Calculated properties

compound; space group; case; functional; remark; result
NaLi2YP2; No. 164; -; GGA-PBEsol; -; energy of formation -0.93 eV/atom
rhombohedral lanthanum gallium oxide; -; +1.8% [0001]/[1-100] shear strain; WC; doubtful; hole mass (harmonic mean over directions) 1.391 m_e
LiCoN; No. 31; +4.5% (010) biaxial strain, out-of-plane dimension fixed; GGA-PBEsol; -; "reflectance at 589 nm 60.24 %; refractive index at 589 nm 2.715; extinction coefficient at 589 nm 3.676; refractive index at 193 nm 1.329; extinction coefficient at 193 nm 1.581"
UV2; Fd-3m; +4.5% uniaxial strain along [001]; r2SCAN+SOC; -; volume 16.3 Å³/atom
Mg2Y2Rh4SnSi3; No. 12; ordered, space group P-1, 46% unlike pairs; MACE-MPA-0 (machine-learned potential); -; bulk modulus 103 GPa
C18H12N4; No. 2; under 0.5 GPa; HISS; doubtful; hole mass (harmonic mean over directions) 0.765 m_e
ordered Mg0.625Cd0.375; No. 65; -; LDA; doubtful: it includes the strain energy of another functional's geometry; energy of formation -0.10 eV/atom
CSi7; No. 115; uniaxial strain ε = -3% along [110]; MEAM (force field); -; "energy relative to the unstrained cell 6.486 meV/atom; uniaxial stress, positive in tension -3.895 GPa"
Cu4ZnCdSn2S8; No. 5; (001) biaxial strain, ε = +2%; HSE06; -; "longest distance from Sn to its first shell of neighbours 2.453 Å; strain normal to the (001) plane -1.525 %"
neptunium(IV) fluoride; No. 141; -; PBEsol+SOC; -; net moment 0.53 μB/atom
ZrTaAu8; No. 83; -; MACE-MPA-0 (machine-learned potential); -; bulk modulus 156 GPa
Zn3Hg3Se5Te; No. 12; -; r²SCAN; -; mean distance from the Hg site to its 6 nearest neighbours 2.862 Å